Simulation summary

Within r2SCAN+U, LiCo2F6 (P42nm) is found to have a nearest neighbours (Co–F) of 1.88 Å and a nearest neighbours (Li–F) of 1.98 Å.
PrSeF (P4/nmm) was studied in r2SCAN (remark: 4f levels left out), where its energy above hull equals 0.0 meV/atom and its density equals 6.62 g/cm³.
Within r2SCAN+rVV10, IrBi4 (R-3m) (remark: metallic, and in good metals electrons carry most of the heat) is found to have a bulk over shear modulus of 3.40, a longitudinal sound speed of 1.97 km/s, a transverse sound speed of 0.91 km/s, a mean sound speed of 1.02 km/s, a Debye temperature of 96 K and a minimum lattice thermal conductivity of 0.21 W/(m K).
Within r2SCAN shifted to the HSE06 gap, Li3CuTe2 (Ibam) is found to have a refractive index at 589 nm (along a) of 2.79, a refractive index at 589 nm (along b) of 2.78 and a refractive index at 589 nm (along c) of 2.73.
Within r2SCAN, Pd4CuSn (C2/m) is found to have an interband ε2 (3 eV) of 9.7 and an interband ε2 (5 eV) of 5.6.
Rb3ThPu2Se6 (C2/m) was studied in r2SCAN+rVV10, where its mean Bader basin volume (Rb) equals 28.7 Å³, its mean Bader basin volume (Th) equals 22.5 Å³, its mean Bader basin volume (Pu) equals 23.1 Å³ and its mean Bader basin volume (Se) equals 38.7 Å³.
Within r2SCAN, Pd2AuGa2 (P4/mbm) is found to have a wavelength (dip in reflectance) of 670 nm and a reflectance (dip in reflectance) of 49 %.
ZrNbSi2 (Pmc21) was studied in r2SCAN, where its nearest neighbours (Si–Si) equals 2.42 Å, its nearest neighbours (Nb–Si) equals 2.67 Å and its nearest neighbours (Zr–Si) equals 2.68 Å.
RbLaZnSe3 (Cmcm) was studied in r2SCAN+rVV10, where its field gradient Vzz (Rb) equals 0.31 ×10²¹ V/m², its field gradient's asymmetry (Rb) equals 0.90, its quadrupole coupling size (Rb) equals 1.01 MHz, its highest NQR line (Rb) equals 0.570 MHz, its field gradient Vzz (La) equals 5.98 ×10²¹ V/m² and its field gradient's asymmetry (La) equals 0.14.
Ba2Mg3F10 (C2/m) was studied in r2SCAN + SOC, where its r2SCAN gap with the coupling equals 8.20 eV.
Within r2SCAN, La3Mn2C6 (P63/m) is found to have a states at the Fermi level of 0.041 per eV per atom.
Within r2SCAN, VCoPt2 (P4/mmm) is found to have a mean Bader basin volume (V) of 9.2 Å³, a mean Bader basin volume (Co) of 10.8 Å³ and a mean Bader basin volume (Pt) of 17.5 Å³.